First-principles data

MgCN2 (No. 194), shear strain of +2.25% between the [1-100] and [11-20] directions by PBEsol (remark: without LO-TO splitting) → maximum zone-center phonon frequency (no LO-TO splitting) 2281 1/cm
ordered MoSi0.5Ge0.5 (No. 65) by PBEsol → volume 14.7 Å³ per atom
FeAu2Sb (No. 139) by HSE12s (remark: not the ground state) → calculated electronic band gap 0.00 eV
ordered ZrS0.5Se0.5Te (No. 44) by LDA → lowest ω_opt(Γ) (< 0 if imaginary) 54.34 1/cm
CaZn2TeO6 (No. 146) by GAM (remark: doubtful: it includes the strain energy of another functional's geometry) → E_f -1.46 eV per atom
Ti2SnC (No. 160) by HSE06 → volume 14.7 Å³ per atom
Ti2MoNi (Fm-3m), on the lattice of Ti2MoAl by LDA → calculated electronic band gap 0.00 eV
ordered Cs0.5K0.5MgSb0.25As0.75 (No. 107) by DD-r2SCANH → calculated lowest direct bandgap 2.173 eV
Sr3STe2 (I4/mmm) by SCAN+rVV10 → volume 34.1 Å³ per atom
LuTaN2O (No. 26) by r2SCAN (remark: without LO-TO splitting) → maximum zone-center phonon frequency (no LO-TO splitting) 931 1/cm
GaPOTeSe2 (No. 1) by PBEsol → volume 24.7 Å³ per atom
ZrS2Br2 (No. 12) by r2SCAN+D3(BJ) → volume 26.4 Å³ per atom
δ-Pd2Al3 by HSE12s → volume 15.8 Å³ per atom
HgZnTe2 (Pmc21) by PET-OMat-S (machine-learned potential) → Tr(κL)/3 at room temperature 1.382 W/(m·K), direction-averaged lattice contribution to the thermal conductivity at room temperature with every element isotopically pure 1.390 W/(m·K)
Mn3ZnS2Te2 (R3m) by PBEsol (remark: not the ground state) → electronic density of states near the Fermi level (within about 0.2 eV) 0.401 states/eV per atom, spin polarization around the Fermi energy -54.34 %, largest on-site spin moment 4.289 μB
ordered In0.75Ga0.25Se0.5S0.5 (No. 160), +1% isotropic strain within the (0001) plane by rVV10 → calculated lowest direct bandgap 0.219 eV
RuNi2Cu (P-6m2), -0.75% uniaxial strain along [1-100] by HSE06 → electronic density of states near the Fermi level (within about 0.2 eV) 0.622 states/eV per atom, mean magnitude of the group velocity on the Fermi surface 5.059 10⁵ m/s
Ge2Si (I-4m2), +3% shear strain between [001] and [110] by GFN1-xTB (tight binding) → energy difference ΔE with respect to the unstrained lattice 3.004 meV atom⁻¹, shear stress component 1.358 GPa
AlBN2 (No. 26) by r2SCAN → lattice parameter a 2.825 Å, unit-cell parameter b 5.003 Å, lattice constant c 4.554 Å, density 3.395 g/cc, nearest-neighbor distance averaged over all atoms 1.659 Å, shortest center-to-vertex distance in the Al coordination polyhedron 1.835 Å
Li2Mg2TlGaO6 (No. 5), +0.75% isotropic strain within the (001) plane by r2SCAN → volume 10.0 Å³ per atom
BeHgZnSe3 (Imm2), on the lattice of BeHgZnS3 by HSE06 → nearest-neighbor distance averaged over all atoms 2.282 Å, average distance from the Se site to its first coordination shell 2.310 Å
WRu2Pd (P4/mmm) by SevenNet-0 (machine-learned potential) → volume 14.7 Å³ per atom
Na2TlBiI3Br3 (No. 1) by PBEsol → total (electronic + ionic) dielectric constant 13.2
Ag2CdSnS2Se2 (Fmm2) by r2SCAN → effective mass of electrons 0.08 m_0